Within harmonic transition-state theory on optB88-vdW//rev-vdW-DF2, the decomposition of adsorbed CH3CH2C to adsorbed CH3CHC and adsorbed H on the nitrogen-terminated (10-11) face of ε-TaN (remark: the same calculation in rev-vdW-DF2 missed its lab check on barriers; the barrier may be too low, as DFT didn't follow the whole path) is found to have a log10 of the forward rate constant in s⁻¹ (200 °C) of 8.2, a log10 of the forward rate constant in s⁻¹ (300 °C) of 9.0, a log10 of the forward rate constant in s⁻¹ (400 °C) of 9.6 and a log10 of the backward rate constant in s⁻¹ (300 °C, per site at unit coverages) of 4.2. Within ωB97M-V//r2SCAN+rVV10, the reaction Al(NH3)2* + 3 F* → AlF3(NH3)2(g) at the added Al atom (originally bonded to 5 F) on α-AlF3 (01-12) surface with one additional AlF3 unit on it (1.92 nm² supercell) (remark: not checked against measurements; a state may be metastable) is found to have a desorption energy of the etch product of 3.51 eV. The reaction [C5H8O2]H* + RuO4 → [C5H8O2]ORuO2(OH)* at a full inhibitor layer of pivalic acid (bound by tBuCOOH + NH2* → C5H9O2* + NH3; 3.4 per nm²) on amorphous Si3N4 with 4.3 NH2 and 4.3 NH per 100 Å² of surface (A = 1.16 nm², P = 10 Pa) was studied in transition-state theory on r2SCAN+rVV10 (remark: not checked against measurements; an unconfirmed saddle; its edge-sharing tetrahedra may be unusually reactive; its electronic state is in doubt; one patch of a glass that a learned potential made; the slab has a lower form; with estimated vibrations), where its log10 of the net rate per site in s⁻¹, ignoring competing reactions (150 °C) equals -9.9, its log10 of the net rate per site in s⁻¹, ignoring competing reactions (250 °C) equals -7.9 and its log10 of the net rate per site in s⁻¹, ignoring competing reactions (350 °C) equals -6.5. Mn substituting for Cu at the (211) twin boundary in θ-CuAl2 (2.71 solute atoms per nm²) was studied in r2SCAN + Landauer transport (remark: this method missed its lab check on pure metals' clean boundaries; may include another fault beside the boundary; what a magnetic solute adds depends strongly on the functional; the functionals differ on the solute's moment; may not be converged), where its specific resistance added to the clean boundary's equals 0.173 fΩ m², its specific resistance equals 1.09 fΩ m², its mean electron reflection probability equals 50.8 % and its Landauer conductance per area equals 0.4679 ×10¹⁵ S/m². A C atom (in C6H15O3Si; bonded to 2 H, O and C; one of 2 alike) of reacted Si(OEt)4 (split into C6H15O3Si (on Si) and C2H5O (on Si)) on clean Si(100)-p(2×2) with buckled dimers (surface concentration Γ = 0.85 nm⁻²) was studied in r2SCAN ΔSCF on r2SCAN+rVV10 geometries (remark: its lab check passed, but had no case like this; other products may be lower; less sure, as electrons probably drifted into a level that the hole pulls down), where its core-level C 1s binding energy (from the vacuum level of the adsorbate-free surface, calibrated to one measured line) equals 292.89 eV. Within detailed balance with unit sticking on rev-vdW-DF2, NH3 on Si-terminated h-MoSi2(10-11) (remark: this method missed its lab check on binding energies) is found to have a log10 of the desorption rate constant in s⁻¹ (200 °C) of 7.0, a log10 of the desorption rate constant in s⁻¹ (300 °C) of 8.5 and a log10 of the desorption rate constant in s⁻¹ (400 °C) of 9.5. Within r2SCAN+rVV10//rev-vdW-DF2, SiI4 adsorbed on Si-terminated C49-TiSi2(021) (axes a < c < b) (remark: the same calculation in rev-vdW-DF2 missed its lab check; some starts fell apart, so it may be short-lived) is found to have an adsorption energy (negative if bound) of -0.61 eV and a formation energy (against HI(g), SiH4(g) and H2(g)) of -3.36 eV. Within ωB97M-V/SMD//B3LYP-D4, the first intermediate in the aqueous cleavage of the Ge-Sn bond of Ge(OH)3-SnH3 (a cluster model of GeSn) by F⁻ (3 further explicit waters, etchant at 1 mol/L, associative path; at this point: adduct) is found to have a Ge-Sn Wiberg bond order (bond to the leaving group) of 0.87, an intrinsic atomic orbital charge on the central Ge of 1.29 e, an intrinsic atomic orbital charge on the leaving Sn of 0.52 e and a Ge-F Wiberg bond order (new bond) of 0.38. A nearest-neighbor Al(Hf)–F(O) pair in HfO4Zr (Pc) (alloy with ordered site occupancies, energetically preferred defect structure taken separately for each charge) was studied in DD-r2SCAN (remark: the supercell may bias an open shell's anisotropy; not checked against measurements), where its lowest principal value of the elastic dipole (positive if it expands the crystal) (charge -1, Fermi level at the valence band top) equals -1.9 eV, its middle principal value of the elastic dipole (positive if it expands the crystal) (charge -1, Fermi level at the valence band top) equals 1.0 eV and its highest principal value of the elastic dipole (positive if it expands the crystal) (charge -1, Fermi level at the valence band top) equals 5.5 eV. The band of the Hf-N stretch of N bonded to two C and Hf (mixed with the torsion of CH3 bonded to C; the 3rd highest in wavenumber of 3 such; 2 modes per cell) at the reacting site after the step O-H* + Hf(NEtMe)4 → O-Hf(NEtMe)3* + HNEtMe on low-cristobalite SiO2(101) (single-silanol coverage: 4.9 nm⁻²) (1.6 nm² surface cell) was studied in r2SCAN+rVV10 (remark: such values missed their lab check in r2SCAN+rVV10; the product may have lower forms; less sure, as it couples to atoms that were held), where its harmonic wavenumber of the band's lowest mode equals 305 cm-1 and its harmonic wavenumber of the band's highest mode equals 311 cm-1. Within PBEsol on rescaled RPBE geometries, the C–vacancy complex in Fe (Im-3m) (FM, C coordinated by 5 Fe) (remark: not checked against measurements) is found to have a binding energy of interstitial C to the vacancy (positive if they attract, without zero-point energy) of 1.01 eV and a binding energy of interstitial C to the vacancy (positive if they attract, with zero-point energy from RPBE) of 1.03 eV. Within r2SCAN+rVV10, a surface Ru atom (bonded to 9 Ru, and to C of the adsorbate; 0.1 Å above the adsorbate-free surface's top heavy atom; one of 2 alike) beside intact adsorbed CH2 on Ru(0001) (clean surface) (surface concentration Γ = 0.99 nm⁻²) is found to have a shortest bond length Ru-Ru of 2.60 Å, a longest bond length Ru-Ru of 2.84 Å and a bond length Ru-C (to the adsorbate) of 2.06 Å. The point defect Ru(Ta) in ferroelectric LiO3Ta (R3c) was studied in r2SCAN, where its distance from the Ru atom to its nearest neighbour, O (charge -3) equals 2.04 Å and its displacement of the Ru atom from the lattice site (charge -3) equals 0.12 Å. The reaction [C5H7O2]* + HfCp2Me2 → Me* + [C5H7O2]Hf(C5H5)2Me* (HfCp2Me2 = bis(cyclopentadienyl)dimethylhafnium) at a full inhibitor layer of acetylacetone (enol) (bound by Hacac → C5H7O2* + ½ H2; 2.7 per nm²) on bare W(110) slab (A = 1.48 nm², P = 10 Pa) was studied in transition-state theory on optB88-vdW//r2SCAN+rVV10 (remark: not checked against measurements; an unconfirmed saddle; with estimated vibrations), where its log10 of the net rate per site in s⁻¹, ignoring competing reactions (150 °C) equals -20.7, its log10 of the net rate per site in s⁻¹, ignoring competing reactions (250 °C) equals -17.5 and its log10 of the net rate per site in s⁻¹, ignoring competing reactions (350 °C) equals -15.6. the •Si≡C3 defect near the interface of SiO2 on polar-face 4H-SiC in model 3 (0.7 Å inside 4H-SiC from interface 1, SiO2/4H-SiC on the (0001) Si face) was studied in HSE06 (remark: one site in one model; shallow levels aren't counted), where its stable charge with the Fermi level at the VBM of 4H-SiC equals 1 e and its stable charge with the Fermi level at the CBM of 4H-SiC equals -1 e. Within ωB97M-V//r2SCAN+rVV10, MoO2Cl2 on amorphous HfO2 with fluorine at 6.7 per nm² (molecularly adsorbed at 0.84 per nm²) (remark: not checked against measurements; one small patch, and a learned potential made the glass; the surface is metastable, as it has a lower form; at best metastable, as a reacted form is lower in r2SCAN+rVV10) is found to have an adsorption energy (negative if bound) of -1.29 eV.